Calculated properties

At the DFT-PBEsol level, a (10-10)-oriented surface of Sc2Pd4ZnIn (space group R-3m) (3.9 Å film) shows a N(E) within ~0.2 eV of EF of 0.597 states/eV per atom.
According to SCAN+rVV10, a Br-for-Te substitution (BrTe) in La4SbAs2Te (space group P2/m) (1 in 4) (remark: doubtful: it includes the strain energy of another functional's geometry) has an energy of substitution of -0.22 eV.
According to DFT-r2SCAN, a (100)-oriented surface of Hf2TiNbN4 (space group I-4m2) (11.0 Å film) has a work function of 2.48 eV.
According to DFT-HSE06, In3Al2P3Sb2 (space group Cm) has a calculated Eg of 1.18 eV.
According to PET-MAD-S 1.6 (machine-learned potential), V substituting for Nb (site 2 of 3) in Nb5Ir4Zn (space group P4/mmm) (1 in 20) has an energy of substitution of 0.22 eV.
According to DFT-r2SCAN, Zr substituting for Al in AgAlTe2 (space group I-42d) (1 in 10) has a net spin magnetization integrated over the cell of 1 μB and a largest local magnetic moment (spin contribution) of 0.655 μB.
At the r2SCAN+rVV10 level, a Ru-for-Fe substitution (RuFe) in Ba3MgFe2O9 (space group P-3m1) (1 in 6) shows a net spin magnetization integrated over the cell of 0.000 μB and a largest local magnetic moment (spin contribution) of 2.374 μB.
At the r2SCAN+rVV10 level, a neutral C interstitial (C_i) in Fe2Ge3 (space group P-4c2) (40-atom cell) (remark: doubtful) shows a net spin magnetization integrated over the cell of 2 μB and a largest local magnetic moment (spin contribution) of 1.418 μB.
According to DFT-HSE06, YIr3B2 (space group P6/mmm) has a N(E) within ~0.4 eV of EF of 0.246 states/eV per atom, a Voigt–Reuss–Hill shear modulus of 140.1 GPa, an E_VRH of 358.5 GPa, a C11 of 494.1 GPa, a C12 of 129.2 GPa and a C13 of 216.4 GPa.
According to DFT-PBEsol, a neutral V vacancy in VPd2Zn (space group P4/mmm) (32-atom cell) has a N(E) within ~0.4 eV of EF of 0.703 states/eV per atom.
According to DFT (LDA), a (100)-oriented surface of SbAlTe3 (space group P-1) (8.1 Å film) (remark: doubtful: it includes the strain energy of another functional's geometry) has an E_surf of 0.24 J/m².
At the DFT-HSE06 level, the (0001) surface of Ta4Nb3 (space group R-3m) (13.2 Å film) shows a calculated Eg of 0.00 eV.
According to AM05, BaSrCd2Hg2 (space group Imm2) (remark: doubtful: it includes the strain energy of another functional's geometry) has a BaSrHg4–BaSrCd4 mixing energy (F-43m endmembers as reference) of -14.48 meV atom⁻¹.
At the OFR2 level, a Ca-for-Sr substitution (CaSr) in Sr2PdCuAs2 (space group P-6m2) (1 in 8) (remark: doubtful) shows a N(E) within ~0.4 eV of EF of 0.273 states/eV per atom.
According to DFT-PBEsol, a neutral Ga-on-Hf antisite defect (GaHf) (site 2 of 2) in Hf4CuGaC2 (space group P-6m2) (32-atom cell, from the pure elements) has a formation enthalpy of 1.99 eV.
At the DFT-PBEsol level, a Ga-for-Al substitution (GaAl) (13-fold site) in Ti6Pt7Al16 (space group Fm-3m) (1 in 16) shows an energy of substitution of 0.53 eV.